Simulation summary

Task: estimate the PET-OMAD-S (machine-learned potential) result for A15 Zr3Au [Pm-3n] (remark: without LO-TO splitting).
Answer: highest zone-center phonon frequency 225 cm⁻¹

Task: estimate the PET-OMat-S+D3(BJ) (machine-learned potential) result for AgBS2 [I-42d, #122] (-3% biaxial strain in (001), no Poisson relaxation).
Answer: energy relative to the unstrained cell 22.96 meV/atom and mean in-plane stress, positive in tension -8.391 GPa

Task: estimate the MACE-MPA-0 (machine-learned potential) result for Cu4AgHf [F-43m, #216].
Answer: longitudinal speed of sound in a polycrystal 4.477 km/s, transverse speed of sound in a polycrystal 2.391 km/s and elastic Debye temperature 328.9 K

Q: What does DFT-r2SCAN give for AgZn2AlSO3 [Cm]?
A: The volume is 13.8 Å³ per atom.

Q: What does DFT-HSE06 give for K2GeCl6 [I4/m, #87] (applied [100]–[001] shear of +4.5%)?
A: The computed smallest direct gap is 3.372 eV.

Task: estimate the AM05 result for Cd3STe2 [Imm2, #44] (under biaxial strain of -2% in the (001) plane).
Answer: lowest optical phonon at the zone centre (negative if imaginary) 30.68 cm⁻¹

Task: estimate the AM05 result for Cu3TaSe3Te [R3m].
Answer: mean electron effective mass 1.04 electron masses

Q: What does EAM (force field) give for Zr4PtCu [Cmmm] (remark: doubtful: it relaxed to a cell whose proportions differ from the given one's by over 8%)?
A: The volume is 19.8 Å³ per atom.

Task: estimate the TASK result for CuAu2SiTe4 [I-4, #82].
Answer: computed band gap 0.00 eV

Task: estimate the r²SCAN+SOC result for Ca2P [I41/amd, #141].
Answer: volume 33.9 Å³ per atom

Task: estimate the PET-OMat-S+D3(BJ) (machine-learned potential) result for Ga4AlAs3N2 [C2].
Answer: volume 17.2 Å³ per atom

Q: What does DFT-PBEsol give for Cu2Ba2STeSe [Cm, #8] (remark: doubtful)?
A: The mean electronic relative permittivity is 9.091 and the long-wavelength refractive index (mean over directions) is 3.015.

Task: estimate the DFT-HSE06 result for Th2N2ClF [R3m, #160].
Answer: computed band gap 3.06 eV

Q: What does DFT-PBEsol give for Cd5Pt [Cmmm, #65] (in the unit cell of PtAu5)?
A: The mean distance to the nearest neighbour is 2.815 Å and the mean distance from the Cd site to its 12 nearest neighbours is 2.869 Å.

Q: What does PET-OMAD-S (machine-learned potential) give for MoTa4 [C2/m, #12]?
A: The bulk modulus is 189 GPa.

Q: What does DFT-PBEsol give for α-B [R-3m] (+1.2% biaxial strain in the (0001) plane)?
A: The energy relative to the unstrained cell is 3.587 meV/atom and the mean in-plane stress, positive in tension is 6.516 GPa.

Task: estimate the DFT-PBEsol result for ZnNa2Cl4 [Cmmm, #65].
Answer: volume 23.6 Å³ per atom

Q: What does DFT-PBEsol give for ZrSi2 [Cmcm] (-3% biaxial strain in the (001) plane) (remark: without LO-TO splitting)?
A: The highest zone-center phonon frequency is 449 cm⁻¹.

Q: What does PBEsol+DMFT give for TiHfGe [I4/mmm, #139]?
A: The largest lasting moment of a d shell in the paramagnet is 0.318 μB, the largest instantaneous moment of a d shell is 1.662 μB and the mass enhancement of the quasiparticles is 1.257.

Task: estimate the DFT-HSE06 result for Tl2LiIrCl6 [I4/m].
Answer: computed smallest direct gap 2.960 eV, hole mass (harmonic mean over directions) 1.567 m_e, shear modulus (Hill average) 6.76 GPa, Young's modulus (Hill average) 18.59 GPa, elastic constant C11 45.36 GPa and elastic constant C12 14.29 GPa

Task: estimate the OFR2 result for AuCs5O2Se [P4/mmm, #123].
Answer: formation energy -1.11 eV per atom

Q: What does DFT-PBEsol give for Ga5P3Sb2 [I-4m2, #119] (remark: without LO-TO splitting)?
A: The highest zone-center phonon frequency is 346 cm⁻¹.

Task: estimate the DFT-HSE06 result for B7As2Sb5 [R3m, #160].
Answer: computed smallest direct gap 1.736 eV and hole mass (harmonic mean over directions) 0.229 m_e

Q: What does DFT-r2SCAN give for Sb4O7 [P-1, #2]?
A: The computed smallest direct gap is 3.168 eV.